r2SCAN+rVV10 run on α-cristobalite SiO2(101) surface with 4.9 single silanol groups per nm², band of the O-H stretch of weakly hydrogen-bonded OH bonded to Si (4 modes per cell) at the reacting site before the step O-MoOCl3* + H2O → O-MoOCl2(OH)* + HCl (earlier: MoOCl4 binds at O-H and loses Cl as HCl), computational cell 1.6 nm² in area (remark: not checked against measurements) finished: infrared intensity (per cell, field normal to the surface) = 130 km/mol
rev-vdW-DF2 run on Si (001) (2×1 phase, H-capped elsewhere), band of the Si-B stretch of BH2 bonded to Ge and Si (one mode per cell) at the reacting site after the step BH3(g) → BH2* + H* (at the two atoms of one dimer (bare Si and bare Ge)), computational cell 2.4 nm² in area (remark: not checked against measurements; other bonds also changed, which the equation doesn't show; the product may have lower forms) finished: infrared intensity (per cell, field normal to the surface) = 0.7 km/mol
GGA-PBEsol run on amorphous InGaZnO4 slab bearing 6.9 OH per square nanometer of surface, band of the symmetric Si-Cl stretch of Cl bonded to Si (mixed with the Si-Si stretch of Si bonded to three Cl and Si; the highest in wavenumber of 3 such; one mode per cell) at the reacting site before the step O-H* + O-Si(SiCl3)Cl2* → (O)2Si(SiCl3)Cl* + HCl (earlier: Si2Cl6 binds at O-H and loses Cl as HCl; SiCl3 = trichlorosilyl), computational cell 1.2 nm² in area (remark: not checked against measurements; one small patch, and a learned potential made the glass) finished: infrared intensity (per cell, field normal to the surface) = 1.5 km/mol
r2SCAN+rVV10 run on β-Si3N4(0001) with 6.0 NH2/nm² and 6.0 NH/nm², band of the symmetric N-H stretch of NH2 bonded to Hf (the lower in wavenumber of 2 such; one mode per cell) at the reacting site after the step N-HfCl2(NH2)* + NH3 → N-HfCl(NH2)2* + HCl (earlier: HfCl4 binds at N-H and loses Cl as HCl, then NH3 replaces the grafted group's Cl with NH2, releasing HCl), computational cell 1.5 nm² in area (remark: not checked against measurements; the product may have lower forms) finished: infrared intensity (per cell, field normal to the surface) = 0.3 km/mol